DFT results

Q: What does HSE06 give for Ag on In's site in bixbyite In2O3 (space group Ia-3) (on the In site with 6 O neighbours at a mean 2.18 Å, net spin 0 μB at charge +2 and 1 μB at charge +1) (remark: a lower electronic state was found; such barriers missed their lab check, and real ones can be far lower)?
A: The Marcus capture barrier (electron capture at charge +2) is 0.39 eV.

Task: estimate the HSE06 result for O-site As in monoclinic O$_2$Zr (space group P2$_1$/c) (on the O site with 3 Zr neighbours at a mean 2.09 Å, net spin 0 μB at charge +7 and 1 μB at charge +6) (remark: it has rearranged away from the named sites; one charge is never the lowest (negative U); an unsure charge correction; the carrier changes its orbital on the way; one vibration describes it poorly; such barriers missed their lab check, and real ones can be far lower).
Answer: Marcus capture barrier (electron capture at charge +7) 0.06 eV

Task: estimate the r²SCAN result for Mg on Si's site next to Si on N's site in beta-Si3N4 (space group P63/m) (on the N site with 3 Si neighbours at a mean 1.74 Å, net spin 0 μB at charge -1 and 1 μB at charge -2, in a metastable form at charge -1) (remark: such barriers missed their lab check, and real ones can be far lower).
Answer: Marcus capture barrier (electron capture at charge -1) 0.06 eV and Marcus capture barrier (hole capture at charge -2) 0.76 eV

Task: estimate the HISS result for Si-site Cu in zinc blende CSi (net spin 3 μB at charge 0 and 2 μB at charge -1) (remark: the spin is unsure; such barriers missed their lab check, and real ones can be far lower).
Answer: Marcus capture barrier (electron capture at charge 0) 0.55 eV, classical capture barrier from the configuration-coordinate curves (hole capture at charge -1) 1.56 eV and Marcus capture barrier (hole capture at charge -1) 1.51 eV